{"compound": "Sc3C", "space_group": "P6_3/mcm", "method": "PBEsol", "room-temperature resistivity [micro-ohm cm]": 65.3}
{"compound": "HfMoN", "space_group": "P4/nmm", "method": "PBEsol", "room-temperature resistivity [micro-ohm cm]": 16.6}
{"compound": "ZnTi2Mo", "space_group": "P4/mmm", "method": "r2SCAN", "room-temperature resistivity [micro-ohm cm]": 32.8}
{"compound": "LaYIrPd", "space_group": "F-43m", "method": "PBEsol", "room-temperature resistivity [micro-ohm cm]": 24.4}